HSE06 on r2SCAN+rVV10 geometries run on substrate-free ultrathin HfO2 film (polar orthorhombic Pmn21 parent phase, (101) orientation, 6 cation layers), indexed on a 3.4 × 5.1 × 3.8 Å cell, with 1 × (OH⁻ added on the positive face and H⁺ added on the negative face) per 26 Å² cell, faces named by its polarization as cut (remark: not checked against measurements) finished: E(parent bulk) − E(monoclinic P21/c bulk) = 135.6 meV per cation